Calculated properties

amorphous InGaZnO4 slab bearing 6.9 OH per square nanometer of surface, band of the O-H stretch of hydrogen-bonded OH bonded to Al and In (one mode per cell) at the reacting site before the step O-H* + O-AlCl2* → (O)2AlCl* + HCl (earlier: AlCl3 monomer binds at O-H and loses Cl as HCl), 1.2 nm² surface cell / r2SCAN+rVV10 (remark: such values missed their lab check in r2SCAN+rVV10; one small patch, and a learned potential made the glass; other bonds also changed, which the equation doesn't show; rough for a hydrogen-bonded group) / 0→1 transition wavenumber (Morse oscillator estimate) 2748 cm-1